Computed values

Sm2O2Te (space group I4/mmm) by self-consistent phonons (a learned potential corrected by PBEsol, on DFT's structure as the potential relaxed it when warm) -> lattice vibrational contribution to the free energy at 1200 K within SCPH on a PBEsol-corrected potential -473.3 meV/atom, volume per atom at 1200 K (SCPH, PBEsol-corrected ML potential) 20.69 Å3/atom, anharmonicity measure σ^A at 1200 K (SCPH, structure relaxed with a PBEsol-corrected MLIP) 0.40